As4Pt4Zr3 [I-42m, tetragonal], lattice fixed to that of Zr3Pt4Sb4
functional: TASK
conduction-band effective mass: 0.14 mₑ

C6H6S6 [P2_1/c, monoclinic], +2.4% axial strain along [010] at fixed cross-section
functional: rVV10
conduction-band effective mass: 1.59 mₑ

Br4OW [I4, tetragonal]
functional: DFT (LDA)
remark: doubtful
conduction-band effective mass: 0.57 mₑ

Cs2FH5Sn [I4mm, tetragonal]
functional: DFT (PBEsol)
conduction-band effective mass: 0.56 mₑ

ruthenocene (C10H10Ru)
functional: optB88-vdW
conduction-band effective mass: 1.37 mₑ

Br6Cs2NaSb [Fm-3m, cubic]
functional: hybrid DFT (HSE06)
conduction-band effective mass: 0.42 mₑ

NaLiPb2S3 [Cm]
functional: rVV10
conduction-band effective mass: 0.38 mₑ

N2Se2Sr5 [C2/m, monoclinic], 4 GPa
functional: DFT (r2SCAN)
conduction-band effective mass: 0.29 mₑ

AgAuH6Rb2 [I4/mmm, tetragonal]
functional: DFT (LDA)
conduction-band effective mass: 0.35 mₑ

Ge2O8TaY [I-4m2, tetragonal], [001] axis strained uniaxially by +1.5%
functional: DFT (PBEsol)
remark: doubtful
conduction-band effective mass: 0.45 mₑ

Au2KPSe4 [I222, orthorhombic]
functional: DFT (r2SCAN)
conduction-band effective mass: 0.78 mₑ

CsCl-type SrTe, 1 GPa
functional: M06-SX
conduction-band effective mass: 0.34 mₑ